Formula, Space group, Theory, Re εr at 633 nm wavelength, Imaginary part of the relative permittivity at 633 nm
Pr3Zn11, Immm, r2SCAN meta-GGA, -5.9, 23